Computed values

Ga2Al3N3P2 (space group R3m), Ge substituting for Al (next to 1 N), 1 in 12 by optB88-vdW -> average DOS within approximately ±0.4 eV of the Fermi level 0.101 states/eV per atom
intermetallic Ba2IrCu (space group R3m) by optB88-vdW -> average DOS within approximately ±0.4 eV of the Fermi level 0.656 states/eV per atom
TaMo4CN4 (space group P3m1) by r2SCAN+rVV10 -> average DOS within approximately ±0.4 eV of the Fermi level 0.392 states/eV per atom
rock-salt GaTe by PBEsol (remark: doubtful) -> average DOS within approximately ±0.4 eV of the Fermi level 0.451 states/eV per atom